Simulation summary

| Formula | Space group | Theory | Result |
|---|---|---|---|
| FePtCu$_{2}$ | Pmm2 | r²SCAN | enthalpy of formation -0.1 eV/atom |
| TiAl$_{2}$Si | I4/mmm | r²SCAN | elastic shear modulus 92.9 GPa; Young's modulus E 223 GPa; Poisson's ratio 0.20; mass density 3.64 g/cm³; K 125 GPa; universal anisotropy index (5G_V/G$_{R}$ + K$_{V}$/K$_{R}$ − 6) 0.43 |